Calculated properties

## CoGeO3 (space group C2/c), (001) surface, 9.9 Å film
HSE06 results
E_vac − E_CBM: 4.13 eV

## GeBi2Se4 (space group R-3m), sheet, 1-layer
HSE12 results
E_vac − E_CBM: 4.74 eV

## RbCaCl3 (space group P4/mbm), (100) surface, 11.1 Å film
HSE12 results
E_vac − E_CBM: 1.78 eV

## Zn5STe4 (space group Imm2), (100) facet, 4.2 Å thick film
HSE06 results
E_vac − E_CBM: 2.72 eV